Sc2Pt2Ga3Sn (Cm, #8) by r2SCAN meta-GGA → 3d-projected local density of states at the Fermi level per eV per scandium atom 0.49, 5d-projected local density of states at the Fermi level per eV per platinum atom 0.12, 4s-projected local density of states at the Fermi level per eV per gallium atom 0.014, 4p-projected local density of states at the Fermi level per eV per gallium atom 0.14, 5s-projected local density of states at the Fermi level per eV per tin atom 0.013, 5p-projected local density of states at the Fermi level per eV per tin atom 0.18
Co3Rh2 (C2/m, #12) by r2SCAN meta-GGA → 3d-projected local density of states at the Fermi level per eV per cobalt atom 0.83, 4d-projected local density of states at the Fermi level per eV per rhodium atom 0.67